First-principles data

When a free-standing (011) slab of polar orthorhombic (Pca21) HfO2 with 6 cation layers (P ∥ c, OH⁻(ads) on the P+ face and H⁺(ads) on the P− face, 1 of each per 37 Å² cell) is calculated with HSE06 on r2SCAN+rVV10 geometries (remark: not checked against measurements; the bare film is only metastable; sensitive to the arrangement of H), the ionization energy shift with respect to the bare film (referenced to the bulk band edge, average of both faces) is 0.22 eV.
When a free-standing (011) slab of polar orthorhombic (Pca21) Hf0.5Zr0.5O2 with 12 cation layers (polar axis along c, alternating Hf and Zr planes, 1 OH⁻ adsorbed on the positive surface and 1 H⁺ on the negative surface per 37 Å² cell) is calculated with one-shot HSE06 on r2SCAN+rVV10 orbitals and geometries (remark: not checked against measurements; the bare film is only metastable; sensitive to the arrangement of H), the ionization energy shift with respect to the bare film (referenced to the bulk band edge, average of both faces) is 0.26 eV.
We ran one-shot HSE06 on r2SCAN+rVV10 orbitals and geometries on a freestanding (101)-oriented tetragonal ZrO2 (P42/nmc) thin film with a thickness of 6 cation layers (indexed in a 3.6 × 3.6 × 5.2 Å basis, double-sided H2O adsorption, 2 per side per 45 Å² cell) (remark: not checked against measurements; sensitive to the arrangement of H) and found that its ionization energy shift with respect to the bare film (referenced to the bulk band edge, average of both faces) is -0.60 eV.
When a free-standing (11-20) film of 8 cation layers cut from hexagonal (P-3m1) La2O3 (indexed on a 3.9 × 3.9 × 6.1 Å cell, with 2 HF taken up on each face per 41 Å² cell) is calculated with one-shot HSE06 on r2SCAN+rVV10 orbitals and geometries (remark: not checked against measurements; sensitive to the arrangement of H), the ionization energy shift with respect to the bare film (referenced to the bulk band edge, average of both faces) is 0.81 eV.